Simulation summary

We ran r²SCAN+U+rVV10 on Cl8 K2 Mn1 Tl1 [P-1] and found that its net magnetization is 0.14 T.
We ran r²SCAN+rVV10 on Cs1 Na1 S1 [P4/nmm] and found that its conduction-band effective mass parallel to the ab plane is 0.48 m₀ and its electron effective mass along c is 3.4 m₀.